Nb1 O2 (P$\bar{1}$), (010) face, 8.6 Å film | DFT (r2SCAN) | avg. NN distance r$_{NN}$: 1.954 Å | geometric slab thickness excluding atomic radii: 7.272 Å | shortest interatomic distance: 1.847 Å
Rh1 V2 W1 (P4/mmm), (110) face, 8.6 Å film | DFT (r2SCAN) | avg. NN distance r$_{NN}$: 2.523 Å | geometric slab thickness excluding atomic radii: 6.376 Å | shortest interatomic distance: 2.453 Å
As1 Au1 Sn1 (P3m1), (11$\bar{2}$0) face, 3.9 Å film | DFT (r2SCAN) | avg. NN distance r$_{NN}$: 2.594 Å | geometric slab thickness excluding atomic radii: 1.928 Å | shortest interatomic distance: 2.562 Å
Si1 Zn1 Zr2 (Amm2), (010) face, 9.5 Å film | DFT (r2SCAN) | avg. NN distance r$_{NN}$: 2.594 Å | geometric slab thickness excluding atomic radii: 7.783 Å | shortest interatomic distance: 2.433 Å
F6 Na1 Re1 (Fm$\bar{3}$m), (001) face, 4.2 Å film | DFT (r2SCAN) | avg. NN distance r$_{NN}$: 1.932 Å | geometric slab thickness excluding atomic radii: 3.711 Å | shortest interatomic distance: 1.856 Å
Ca1 Cu4 Mg2 (I4/mmm), (100) face, 6.6 Å film | DFT (r2SCAN) | avg. NN distance r$_{NN}$: 2.530 Å | geometric slab thickness excluding atomic radii: 5.317 Å | shortest interatomic distance: 2.352 Å
I6 Mg2 Sr1 (C2/m), nanosheet, 2 layers | HSE06+D3 | avg. NN distance r$_{NN}$: 2.959 Å | z$_{max}$ − z$_{min}$ of the atomic positions: 10.81 Å | mean spacing of neighbouring layers: 7.185 Å
Ag1 Al3 Fe2 (P4/mmm), (110) face, 8.1 Å film | DFT-PBEsol | avg. NN distance r$_{NN}$: 2.507 Å | geometric slab thickness excluding atomic radii: 6.264 Å | shortest interatomic distance: 2.438 Å
SrCo2N2 (I4/mcm), (100) surface, 12.0 Å film | DFT (r2SCAN) | avg. NN distance r$_{NN}$: 1.956 Å | geometric slab thickness excluding atomic radii: 10.72 Å | shortest interatomic distance: 1.717 Å
Co8In (I4/mmm), (001) surface, 5.3 Å film | DFT-PBEsol | avg. NN distance r$_{NN}$: 2.381 Å | geometric slab thickness excluding atomic radii: 4.309 Å | shortest interatomic distance: 2.336 Å
K2MgGeS4 (I-42m), (100) surface, 7.6 Å film | hybrid DFT (HSE06) | avg. NN distance r$_{NN}$: 2.500 Å | geometric slab thickness excluding atomic radii: 6.450 Å | shortest interatomic distance: 2.217 Å
As1 Np1 (Fm$\bar{3}$m), (001) face, 14.3 Å film | DFT-PBEsol | avg. NN distance r$_{NN}$: 2.824 Å | geometric slab thickness excluding atomic radii: 11.69 Å | shortest interatomic distance: 2.772 Å
Co2 Ni2 Pd1 (I4/mmm), (110) face, 5.4 Å film | DFT (r2SCAN) | avg. NN distance r$_{NN}$: 2.445 Å | geometric slab thickness excluding atomic radii: 3.969 Å | shortest interatomic distance: 2.386 Å
RbNaSe (P4/nmm), (100) surface, 4.8 Å film | hybrid DFT (HSE06) | avg. NN distance r$_{NN}$: 2.936 Å | geometric slab thickness excluding atomic radii: 3.114 Å | shortest interatomic distance: 2.796 Å
C1 Ca1 Fe1 (P4/nmm), (101) face, 12.6 Å film | DFT (r2SCAN) | avg. NN distance r$_{NN}$: 2.192 Å | geometric slab thickness excluding atomic radii: 11.37 Å | shortest interatomic distance: 1.821 Å
Cs2 F6 Na1 Ti1 (Fm$\bar{3}$m), (110) face, 9.3 Å film | DFT (r2SCAN) | avg. NN distance r$_{NN}$: 2.198 Å | geometric slab thickness excluding atomic radii: 8.606 Å | shortest interatomic distance: 1.892 Å